Computed values

Crystal  Functional  Remark  Theoretical Tauc gap [eV]
Ge₀.₀₅As₀.₁₃Sb₀.₂₈Te₀.₅₄ glass  r2SCAN with HSE06's shift  a learned potential made the glass; this method failed a lab check: Tauc gap, between like materials  0.629
As₀.₂₄Te₀.₅₅Se₀.₂₁ glass  r2SCAN with HSE06's shift  a learned potential made the glass; this method failed a lab check: Tauc gap, between like materials  0.786